{"formula": "Li2MgBrCl3", "sg": "Amm2", "xc": "HSE", "remark": "doubtful", "reciprocal of the direction-averaged inverse hole effective mass [m_e]": 0.915}
{"formula": "Zn4SSe2Te", "sg": "P-4m2", "xc": "r²SCAN", "reciprocal of the direction-averaged inverse hole effective mass [m_e]": 0.306, "polycrystalline shear modulus in the Voigt-Reuss-Hill approximation [GPa]": 29.57, "VRH Young's modulus [GPa]": 76.78, "c11 [GPa]": 111.8, "c12 [GPa]": 29.23}